Simulation summary

compound  space group  case  functional  remark  result
wurtzite AlN  P63mc  Ge on Al's site next to a vacancy of Al, charge +1, spin 3/2, about Cs symmetry, nucleus: N with 3 Al at 1.88 Å, 3.48 Å from the atom with the most spin  DFT-HSE06  -  site-projected net spin of p character (PAW sphere) 0.509 electrons
α-cristobalite SiO$_2$(101) surface with 4.9 single silanol groups per nm²  -  N atom (in a molecule with no bond to the surface; bonded to N and 2 C; accepting an H bond from O) of intact adsorbed Me2NNH2, coverage 0.61 per nm²  r²SCAN ΔSCF on r²SCAN+rVV10 geometries  its lab check passed, but had no case like this  BE(N 1s) relative to E$_{vac}$ of the surface prior to adsorption (single-line experimental calibration) 406.55 eV
gaseous Ni(CO)(PF3)  -  name: carbonyl(trifluorophosphine)nickel  binary-encounter-Bethe (BEB) theory on G0W0 levels//ωB97X-D3(BJ)  not checked against measurements  total electron-impact ionization cross section at 8 eV 0.00442 Å²; total electron-impact ionization cross section at 10 eV 0.479 Å²; total electron-impact ionization cross section at 12 eV 0.997 Å²; total electron-impact ionization cross section at 15 eV 1.75 Å²; total electron-impact ionization cross section at 20 eV 3.61 Å²; total electron-impact ionization cross section at 30 eV 7.40 Å²
gaseous NbCl5(SMe2)  -  name: pentachloro(dimethyl sulfide)niobium  G0W0@ωB97X-D3(BJ)//ωB97X-D3(BJ)  not checked against measurements  ionization energy of occupied level 13, counted from the highest, degenerate levels grouped 16.3 eV; ionization energy of occupied level 14, counted from the highest, degenerate levels grouped 20.7 eV; ionization energy of occupied level 15, counted from the highest, degenerate levels grouped 23.6 eV; ionization energy of occupied level 16, counted from the highest, degenerate levels grouped 24.4 eV; ionization energy of occupied level 17, counted from the highest, degenerate levels grouped 24.9 eV; ionization energy of occupied level 18, counted from the highest, degenerate levels grouped 26.1 eV
beta-Ga2O3  C2/m  Be on Ga's site next to Mg on Ga's site, charge -1, spin 1/2, on the Ga site with 4 O at a mean 1.84 Å and the Ga site with 6 O at a mean 2.00 Å, about C1 symmetry, nucleus: O with 1 Be at 1.73 Å, 1 Ga at 1.91 Å and 1 Mg at 2.17 Å, with the most spin  DFT-HSE06  -  smallest-magnitude principal value of the ¹⁷O hyperfine tensor 69.0 MHz; intermediate-magnitude principal value of the ¹⁷O hyperfine tensor 71.5 MHz; ¹⁷O principal hyperfine coupling constant (largest in magnitude) -310 MHz; core-polarization contribution to the ¹⁷O isotropic hyperfine coupling constant 108 MHz
tetragonal polymorph of HfO$_2$ (P42/nmc) with 6.25% of its cation sites taken by La and 6.25% by V  -  stress-free, one quasi-random Hf28La2V2O64 cell  DFT-HSE06  not checked against measurements; the tetragonal cell is distorted, and is tetragonal only on average; the cell is held, and may deform if free  average high-frequency dielectric constant ε$_∞$ 4.48
interstitial O near the a-HfO$_2$/a-InGa$_3$Zn$_2$O$_8$ interface  -  4.1 Å into the amorphous HfO2 from interface 2, bonded to 2 Hf + 1 O at charge 0, bonded to 5 Hf at charge -2, Fermi level at the VBM of amorphous InGa3Zn2O8, against O2 molecules  DFT-HSE06  one site in one model; not converged with the cell's size; its depth differs with its charge; not checked against measurements  E$_f$ (q = -2) 4.86 eV
bare Mo(110)  -  band of the wag of H bonded to Mo and Si (one mode per cell) at the reacting site after the step SiH3* → SiH2* + H* (earlier: SiH4 dissociates at its bond to H), 1.1 nm² cell  r²SCAN+rVV10  not checked against measurements; the product may have lower forms  infrared intensity I$_⊥$ (per cell, field perpendicular to the surface plane) 0.0 km/mol
entrance-channel complex of the gas-phase GeCl(CH$_3$)$_3$ + Al(CH$_3$)$_3$ → Ge(CH$_3$)$_4$ + Al(CH$_3$)$_2$Cl exchange reaction  -  singlet  ωB97X-D3(BJ)  -  r(Ge–Cl) of the scissile bond 2.23 Å; Ge-Cl Mayer bond order (bond broken by the reaction) 0.78; r(Al–C) of the scissile bond 1.97 Å; Al-C Mayer bond order (bond broken by the reaction) 1.02; Ge–C distance (bond formed in the reaction) 3.91 Å; Mayer bond order for the germanium–carbon bond established in the course of the reaction 0.00
Al-Re compound Al$_6$Re  Cmcm  Re self-interstitial (Re$_{\mathrm{i}}$)  DFT-PBEsol  the same calculation in r2SCAN missed its lab check on diffusion in compounds; a lower path may exist  a-axis diffusion barrier 1.25 eV; total activation enthalpy of diffusion along [100], ΔH$_f$ + ΔH$_m$, at stoichiometry and 300 °C 3.87 eV; migration energy E$_m$ (∥ b) 1.40 eV; activation energy for diffusion along b (formation + migration), stoichiometric crystal at 300 °C 4.03 eV; activation energy for migration along [001] 1.72 eV; Q∥c (formation plus migration), stoichiometric crystal at 300 °C 4.35 eV
the reaction Si2H6* → 2 SiH3* on Si-terminated C54-TiSi2(111) precovered with 5.9 I per nm²  -  1.36 nm² cell  harmonic transition-state theory on r²SCAN+rVV10//rev-vdW-DF2  the same calculation in rev-vdW-DF2 missed its lab check on clean surfaces' barriers; the layer has a lower arrangement that the search missed; the saddle has no imaginary mode on a rigid slab; the surface itself rearranges; the layer rearranges into a higher form than its reference, and a lower one may exist  200 °C forward rate constant, log10(k/s⁻¹) -3.5; 300 °C forward rate constant, log10(k/s⁻¹) -1.2; 400 °C forward rate constant, log10(k/s⁻¹) 0.4; common logarithm of the reaction probability per surface collision from the gas phase at 300 °C, layer blocking not included -13.8
silicon-I  -  Au-Sb pair (AuSi–SbSi), charge +1, spin 1/2, about Cs symmetry, nucleus: Si with 3 Si at 2.32 to 2.35 Å and 1 Au at 2.42 Å, with the most spin  r²SCAN on HSE06 geometries  the ground state is unsure  atomic spin population (Voronoi partitioning) 0.242 electrons
zinc-blende ZnTe  -  C on the Zn site (CZn), neutral, 1e20 defects/cm³  PBEsol (partly with r²SCAN force constants) + T-matrix and Boltzmann transport  the same calculation in r2SCAN missed its lab check; from a small supercell, whose images affect the defect strongly  average phonon-defect scattering rate at 0.5 THz 0.34 ns⁻¹; average phonon-defect scattering rate at 1 THz 13 ns⁻¹; average phonon-defect scattering rate at 1.5 THz 38 ns⁻¹; average phonon-defect scattering rate at 2 THz 37 ns⁻¹
adsorbate-free Co(0001)  -  C atom (in C11H10Co2O5; bonded to O and Co, and to Co of the surface) of the adsorbed product of the step CCTBA → CO* + C11H10Co2O5* (CCTBA dissociates at its Co-C bond), coverage 1.19 per nm²  r²SCAN+rVV10  the product may have lower forms  C–O bond length 1.18 Å; C–Co bond length 1.97 Å; C–Co bond length to the surface 1.86 Å; Δz above the uppermost heavy atom of the adsorbate-free surface 1.8 Å
Si₂Ge-back-bonded Ge dangling bond near the interface of SiO$_2$ with strain-free Si$_{0.25}$Ge$_{0.75}$(001)  -  0.9 Å into the Si0.25Ge0.75 from interface 1, total charge 0, reaction: Ge• + HCl → Ge-Cl + H  DFT-HSE06  one path at one site in one model; not checked against measurements  reaction energy for infinitely separated reactants and products 1.14 eV
substitutional Zn on an Hf site near the amorphous HfO$_2$/amorphous InGaZn$_4$O$_7$ interface  -  2.5 Å into the amorphous HfO2 from interface 1, at a site bonded to 7 O  DFT-r2SCAN  one site in one model; a metastable level in HSE06; involves a charge at which the stack's own anions bond to each other; not converged with the cell's size; the same calculation in HSE06 missed its lab check  (+2/+1) charge transition level above the a-InGaZn$_4$O$_7$ VBM 1.17 eV
interstitial O near the a-La$_2$O$_3$/a-SiO$_2$ interface  -  2.0 Å into the amorphous SiO2 from interface 1, bonded to 1 La + 1 O + 1 Si at charge 0, bonded to 2 Si at charge -2  DFT-HSE06  one site in one model; a metastable level; the defect moves or rebonds away from this site; not converged with the cell's size; its depth differs with its charge; this method missed its lab check  (0/-1) charge transition level above the a-La$_2$O$_3$ VBM 1.86 eV; E$_{CBM}$(a-La$_2$O$_3$) − ε(0/-1) 2.87 eV; (0/-1) charge transition level above the a-SiO$_2$ VBM 3.89 eV; E$_{CBM}$(a-SiO$_2$) − ε(0/-1) 3.59 eV
an O vacancy with added H and F near the interface of orthorhombic Hf0.5Zr0.5O2(100) on amorphous SiO2  -  0.3 Å into the orthorhombic Hf0.5Zr0.5O2 from interface 1  DFT-r2SCAN  one site in one model; this method missed its lab check  r(O-H) at charge +2 0.976 Å; oxygen–hydrogen harmonic stretching wavenumber, charge state +2 3517 1/cm; O-H stretching-mode wavenumber including anharmonicity, charge state +2 3305 1/cm; harmonic O-D stretch wavenumber at charge state +2 2561 1/cm; anharmonic ν(O-D), q = +2 2448 1/cm
the reaction Al(hfac)(CH3)* → Al(hfac)* + CH3* on Al/Cu-terminated η2-CuAl(001) (axes b < c < a)  -  hfac: hexafluoroacetylacetonate  harmonic transition-state theory on r²SCAN+rVV10//rev-vdW-DF2  the same calculation in rev-vdW-DF2 missed its lab check on barriers  200 °C forward rate constant, log10(k/s⁻¹) -1.8; 300 °C forward rate constant, log10(k/s⁻¹) 0.7; 400 °C forward rate constant, log10(k/s⁻¹) 2.5; log10 of the reverse rate constant in s⁻¹ at 300 °C, per site at unit coverages 7.7
β-Si3N4(0001) with 6.0 Si-H and 6.0 NH per nm²  -  O atom (in HO2; bonded to O, and to Si of the surface) of reacted O2 (turned into HO2 (with H from the slab, on Si)), coverage 0.67 per nm²  PBEsol ΔSCF on r²SCAN+rVV10 geometries  not checked against measurements; other products may be lower; less sure, as electrons probably drifted into a level that the hole pulls down  ΔE$_B$(O 1s) relative to O bound to 2 H in H$_2$O(g) -2.59 eV
zinc-blende GaP  F-43m  Cl migration by the interstitial mechanism, path: the lowest for long-range travel, charge -1  DFT-r2SCAN  not checked against measurements  migration energy ΔE$_m$ 0.63 eV
gas-phase dissociation V(NtBu)F3 → V(NtBu)F2 + F  -  -  PBE0-D3(BJ)//ωB97X-D3(BJ)  not checked against measurements; the double hybrid and the other functionals disagree  ΔE$_{diss}$(0 K) 4.93 eV
F on N's site with added H near the interface of Si3N4 on the polar faces of GaN  -  3.2 Å into the GaN from interface 1, the Ga face, (0001), of GaN against Si3N4  DFT-HSE06  one site in one model; not checked against measurements  energy change upon passivation, with atoms supplied by or released as H$_2$ molecules and the Fermi energy at the center of the GaN bandgap (negative when exothermic) 0.69 eV
F⁻-induced Si–O bond scission in the SiO$_2$ model cluster SiF$_3$-OSi(OH)$_3$ in water  -  6 further explicit waters, etchant at 1 mol/L, associative path  r²SCAN-D4/SMD//B3LYP-D4  this method missed its lab check; the change with temperature is unreliable  log10(k$_{Eyring}$/s⁻¹) per bond at 80 °C with 1 mol/L etchant 8.7
ordered AlSb$_{0.125}$As$_{0.875}$  F$\bar{4}$3m  H on the As site (HAs), an ordered alloy, on the 24g site with 4 Al neighbours at a mean 2.47 Å  r²SCAN with HSE06 band edges  a charge may not be stable  (1−/0) defect level above the top of the valence band 1.54 eV; (1−/0) defect level below the bottom of the conduction band 0.11 eV
ZrN (100) surface, bare before adsorption, with 4.8 × 10¹⁴ O atoms/cm² adsorbed  -  removal of one surface atom as Zr(g), 0.84 nm² cell  RPBE//r²SCAN+rVV10  not checked against measurements; a rebuilt layer, which a real surface needn't reach; an upper bound  removal energy at the easiest site found, with any ligands taken from the surface 9.44 eV
Ti at the Σ9 (114)[1-10] symmetric tilt grain boundary in bcc W  -  one solute atom per 0.85 nm²  DFT-PBEsol  only its sign in r2SCAN was checked against measurements  change in Griffith work of interfacial separation per solute atom (Rice-Wang, negative if embrittling), solute kept at the site where cleavage finds it -0.10 eV
amorphous InZnO_x (In/Zn = 5/1)  -  O atom (bonded to 3 In; 3.74 Å from the defect) at an O vacancy (charge +2; the missing O was bonded to 1 In and 2 Zn; nearest metals Zn at 2.0 Å, Zn at 2.1 Å, In at 2.3 Å, Zn at 3.2 Å and In at 3.6 Å)  HSE06 on r²SCAN geometries  such values missed their lab check; a learned potential made the glass  C_Q (e²qQ/h) of ¹⁷O 4.54 MHz
monoclinic ZrO2  P21/c  S on O's site, charge -1, spin 1/2, on the O site with 3 Zr at a mean 2.09 Å, about C1 symmetry, nucleus: Zr with 7 O at 2.06 to 2.30 Å, 5.63 Å from the atom with the most spin  PBEsol on HSE06 geometries  not checked against measurements  quadrupole interaction constant eQV_zz/h for zirconium-91 -24.5 MHz
amorphous InZnO_x (In/Zn = 2/1)  -  Zn atom (bonded to 4 O; to 5 O without the defect; 2.73 Å from the defect) at an O vacancy (charge +2; the missing O was bonded to 3 In and 1 Zn; nearest metals In at 2.3 Å, In at 2.3 Å, In at 2.6 Å, Zn at 2.7 Å and In at 3.3 Å)  HSE06 on r²SCAN geometries  such values missed their lab check; a learned potential made the glass; includes a lasting rearrangement of the glass  ⁶⁷Zn C_Q 30.9 MHz
cobalt aluminide (CoAl)  Pm$\bar{3}$m  one Br atom captured by the Co monovacancy, Br next to 8 Al and 6 Co  DFT-r2SCAN  run without spin, though r2SCAN would give the crystal moments; rough, from a coarse k-mesh  defect relaxation volume 13.7 Å^3
amorphous mixed oxide of indium, gallium and zinc in the atomic proportions 3:2:1  -  Zn atom (bonded to 4 O; 3.09 Å from the defect) at an O vacancy (charge +2; the missing O was bonded to 1 In, 1 Ga and 2 Zn; nearest metals Ga at 2.3 Å, Zn at 2.3 Å, Zn at 2.5 Å, In at 2.6 Å and Zn at 3.1 Å)  LAK on r²SCAN geometries  such values missed their lab check; a learned potential made the glass  ⁶⁷Zn C_Q 28.5 MHz